Hg2CdS3 (C2), neutral S vacancy (V_S) (3-fold site), 24-atom cell by HSE06+D3(BJ) → calculated widest band gap in the vicinity of the Fermi level 2.372 eV, calculated electronic gap between occupied and empty levels 2.372 eV
Sc7Ga3N2 (Cmmm), neutral Ga-on-N antisite, 24-atom cell by PBEsol → near-Fermi-level density of states (DOS, window half-width ≈ 0.4 eV) 0.627 states/eV per atom